Simulation summary

When the band of the bend of OH bonded to Si (mixed with the Si-O stretch of OH bonded to Si; the higher in wavenumber of 2 such; one mode per cell) at the reacting site before the step O-HfCl3* + tBuOH → O-HfCl2(OtBu)* + HCl (earlier: HfCl4 binds at O-H and loses Cl as HCl) on α-cristobalite SiO2(101) with 4.9 single silanols per nm² (1.6 nm² cell) is calculated with rev-vdW-DF2 (remark: not checked against measurements), the IIR per cell (E ⊥ surface) is 63 km/mol.